Compound	Symmetry	Case	Functional	Computed bandgap energy [eV]	observed
indium nitride	P-6m2, hexagonal	-	r²SCAN+SOC	0.00	InN (P63mc): band gap = 0.7 eV (approximate)
SnIr7	Fm-3m, cubic	+2.4% uniaxial strain parallel to [110]	HSE12	0.00	-
NiIrSi4	R-3m, rhombohedral	uniaxial strain ∥ [0001]: +1.6%, transverse dimensions constant	LAK	0.00	-
TaZrScO6	P4_2nm, tetragonal	under 20 GPa	r²SCAN	4.08	-
PtHf2S4Se2	Cm, monoclinic	-	rev-vdW-DF2	0.88	-
InAgS2O8	C2/m, monoclinic	-	HSE06	4.27	-
Ga4In3P6As	R3m, rhombohedral	(0001) plane strained biaxially by +1%	GGA-PBEsol	0.57	-
AgNi5Se	P4/mmm, tetragonal	-	SG4	0.00	-
germanium disulfide	P2_1/c, monoclinic	-	r²SCANh	3.57	GeS2 (amorphous): optical gap = 3.07 eV
GaHg2AgS4	I-42m, tetragonal	-	N12-SX	1.16	-
AlNi12P3	P4/mmm, tetragonal	-	r²SCAN	0.00	-
Ga3Co4Cr	P4/mmm, tetragonal	under 12 GPa	HSE06	0.00	-
C4Si	R3m, rhombohedral	-	r²SCAN	1.75	-
MnMgRb2F6	Fm-3m, cubic	alternating spin-up and spin-down (111) planes	GGA-PBEsol	2.91	-
ordered Hf1.5Ti0.5N	Amm2, orthorhombic	(001) plane strained biaxially by +0.5%	HSE06	0.00	-
ordered Ba0.25Ca0.75S	Cmmm, orthorhombic	Cmmm-ordered	HSE06	3.21	-
Ga8As7Sb	I-42m	-	evGW0@r²SCAN	1.40	-
ScPd6Bi	P4/mmm	-	r²SCAN	0.00	-
GaCoMnTi	F-43m, cubic	-	GGA-PBEsol	0.00	-
Re3S3Se2Te	Cm, monoclinic	-	vdW-DF-cx	0.00	-
C7H7NO3Se	P-1, triclinic	-	B3PW91	3.28	-
C5H3IN2O2	P1	at 4 GPa	DD-r²SCANH+SOC	2.86	-
MgHg5S3Se3	P3m1, trigonal	-	HSE06	0.32	-
Nb3Si4C7	R3m	-	SOGGA	0.00	-
Zr2WRu3Si3	Amm2	+3% biaxial strain in the (001) plane	r²SCAN	0.00	-
Ta4Li3NaO12	Im-3, cubic	-	DD-r²SCANH	5.07	-
Al3Ga2BAs6	Cm, monoclinic	(010) plane strained biaxially by +1.2%	GGA-PBEsol	0.40	-
Ti2ZrSe5Te	P3m1	+1.5% biaxial strain in the (0001) plane	HSE06	0.00	-
Bi3Se4	R-3m	-	MS-B86bl	0.00	-
Bi2CaHg2Na2	R-3m, rhombohedral	+2% equibiaxial strain in (0001), other strain components zero	HSE06	0.00	-
NiAs-type aluminum phosphide	-	-2.25% equibiaxial strain in (11-20), other strain components zero	LDA	0.00	unstrained AlP (zincblende, F-43m): band gap = 2.45 eV (298 K, indirect)
PdK2O2	Cmc2_1, orthorhombic	-	r²SCAN	1.77	-